Calculated properties

formula	system	functional	remark	Zn 2p3/2 core-level binding energy (CLBE, from the surface's pre-adsorption vacuum level, aligned to one measured peak) [eV]
hydroxyl-terminated wurtzite ZnO(0001) with bridging OH at a surface density of 5.6 nm⁻²	surface Zn atom (bonded to 3 O, and to O of the adsorbate; 1.3 Å below the adsorbate-free surface's top heavy atom) beside the adsorbed product of the step O-ZnEt* + OH → O-Zn(OH)* + Et (earlier: ZnEt2 binds at O-H and loses Et as C2H6), surface coverage 0.92 nm⁻²	HSE06 ΔSCF on r2SCAN+rVV10 geometries	its lab check passed, but had no case like this; the slab has an unscreened polarization field; the slab's own field lowers the top's lines by roughly 0.2 eV against the substrate's; its calibration, in a metal, may not carry over; the product may have lower forms	1024.52